DFT results

[r2SCAN+U] MgNiGe2O6 (space group R3): net magnetization = 0.0 μB/atom